Computed values

Compound; System; Theory; Remark; Energy of the crystal that it was cut from relative to the bulk wurtzite (P63mc) phase [meV per cation]
3-cation-layer free-standing (110) slab of NaCl-type ZnO (Fm-3m); bare; r²SCAN on r²SCAN+rVV10 geometries; not checked against measurements; 203.3
free-standing (100) film of 2 cation layers cut from body-centred tetragonal (P42/mnm) AlN; indexed on a 5.3 × 5.3 × 3.1 Å cell, bare; LDA on r²SCAN+rVV10 geometries; not checked against measurements; 81.2